Q: What does rigid-ion Morse (force field) give for Al₄ZrGeO₁₀ in Amm2?
A: The lowest optical phonon at the zone centre (negative if imaginary) is 104.8 cm⁻¹.

Q: What does PBEsol give for Sb₂GaPAs₂ in Imm2 (cell parameters taken from In₂GaPAs₂)?
A: The lowest optical phonon at the zone centre (negative if imaginary) is -43.51 cm⁻¹.

Q: What does PET-OMAD-S (machine-learned potential) give for PdPtAgZn in I4/mmm?
A: The lowest optical phonon at the zone centre (negative if imaginary) is 87.11 cm⁻¹.

Q: What does MACE-MPA-0 (machine-learned potential) give for Nb₈Ru₃Zn in P4/mmm?
A: The lowest optical phonon at the zone centre (negative if imaginary) is 33.67 cm⁻¹.